First-principles data

Crystal  Symmetry  Case  Theory  Result
monoclinic Na3ScF6  -  -  r²SCAN  heat of formation -3.52 eV atom⁻¹
ZrTa2  I4/mmm, No. 139  -  r2SCAN+rVV10  mean atomic volume 19.6 A^3/atom
Mg2NiH4  C2/c, No. 15  -  a calculation of masses (PBEsol's bands fitted to HSE06's, without spin-orbit coupling)  assured DOS mass md* for electrons from HSE06 1.85 m0; limited electron density-of-states effective mass (HSE06) 1.85 m0
andalusite (Al2SiO5)  -  -  r²SCAN  magnetic moment 0.00 μB/atom
CaAs2O6  P-31m, No. 162  -  r²SCAN  highest hole effective mass in any crystal direction 8.31 m0; separation ΔE between the top valence band and the next lower band at the hole band edge 0.21 eV; min[E_CB2(k) − E_CB1(k)] for k near the CBM 1.64 eV; minimum splitting between the top two valence bands near the VBM 0.01 eV
ErAlWO6  P312, No. 149  -  GGA-PBEsol  PBEsol (∂P/∂T)_V at 300 K 2.35 MPa/K; spread in linear CTE across the three axes at 300 K from PBEsol 1.3 ppm/°C
Be2Os(CN)6  P-3m1, No. 164  -  r2SCAN+rVV10  theoretical density 2.36 g/cc; energy relative to competing phases 227 meV/atom; cohesion energy 6.22 eV atom⁻¹
InGaO3  R3c  temperature: 300  Boltzmann equation in PET-OMAD, on a structure that the potential relaxed and DFT didn't  ratio of coherences' conductivity κC to total lattice thermal conductivity at 300 K (Boltzmann equation, machine-learned force field) 5 %; τ_4ph⁻¹/τ_tot⁻¹ for heat-carrying phonons at T = 300 K (machine-learned potential, Boltzmann equation) 5 %; phonon mean free path at which the normalized cumulative κL reaches 0.5 (BTE with an MLFF, T = 300 K) 47.3 nm